Calculated properties

r²SCAN+rVV10 run on O5RuV (C2/c) finished: E_f = -1.7 eV per atom
r²SCAN run on CoMn2Zn (P4mm) finished: E_f = -0.1 eV per atom
r²SCAN run on C4MnNb4 (I4/m) finished: E_f = -0.5 eV per atom
r²SCAN+rVV10 run on BiLaO5Pt (Cc), without spin polarization finished: E_f = -1.8 eV per atom
r²SCAN+rVV10 run on La2O4Zn (P21/c), without spin polarization finished: E_f = -3.1 eV per atom
r²SCAN run on Fe3Si4Th2 (Cmcm) finished: E_f = -0.6 eV per atom
r²SCAN run on alpha-BW (I41/amd) finished: E_f = -0.4 eV per atom; vs experimental value: formation enthalpy = -71.1 kJ/mol (tetragonal, 298 K)
r²SCAN+U run on Mo2O5 (C2/c) finished: E_f = -1.9 eV per atom
r²SCAN run on N2Sc4Zr (R3m) finished: E_f = -1.2 eV per atom
r²SCAN run on RuSb (Pnma) finished: E_f = -0.1 eV per atom
r²SCAN run on FO2V (Cc) finished: E_f = -2.6 eV per atom
r²SCAN+U run on CuFeO2 (Amm2) finished: E_f = -1.0 eV per atom; vs experimental value: CuFeO2 (R-3m): formation enthalpy = -127.3 kcal/mol (single crystal, 298 K)